rVV10 run on hexagonal mercuric oxide, +2.4% [0001] uniaxial strain, lateral dimensions fixed (remark: without LO-TO splitting) finished: top optical phonon = 535 cm⁻¹
r2SCAN run on Be₂Si₂N₃Sb [#5] finished: density = 3.585 g/cm³, mean distance to the nearest neighbour = 1.749 Å, lattice constant a = 9.048 Å, lattice constant b = 4.494 Å, lattice constant c = 5.774 Å, β of the conventional cell = 110.1 °
PET-OMAD-S (machine-learned potential) run on SrGe2Te3 [P-3m1] finished: volume = 29 Å³ per atom
r2SCAN run on SrZrBi₂O₈ [#12] (remark: doubtful) finished: static permittivity = 27
r2SCAN run on KHS (potassium hydrosulfide) [#63] finished: volume = 23 Å³ per atom
DD-RSH-CAM run on CdZn₄S₂Te₃ [#160] finished: computed band gap = 1.7 eV
PET-MAD-S 1.6 (machine-learned potential) run on InGa₂Al₂P₅ [#44] (remark: without LO-TO splitting) finished: top optical phonon = 455 cm⁻¹
HSEsol run on Hf₄Ta₄Se₃S [#107] finished: density of states within about 0.4 eV of the Fermi level = 0.398 states/eV per atom
DD-RSH-CAM run on high-temperature tetragonal niobium oxyphosphate, (100)-plane biaxial strain: +1.6% finished: computed band gap = 6.8 eV
PET-MAD-S 1.6 (machine-learned potential) run on Na₂Hg₂TeSe [#12] finished: energy of formation = -0.7 eV per atom
PBEsol run on RuNi₂Al₂Ge [#139] finished: density of states within about 0.4 eV of the Fermi level = 0.446 states/eV per atom, shear modulus (Hill average) = 67.89 GPa, Young's modulus (Hill average) = 181.8 GPa, highest zone-centre vibration of the computed cell = 368.2 cm⁻¹, Poisson's ratio (Hill average) = 0.339, longitudinal speed of sound in a polycrystal = 5.997 km/s
HSE06 run on Au₂Al₂SSe₃ [#5] (remark: without LO-TO splitting) finished: top optical phonon = 394 cm⁻¹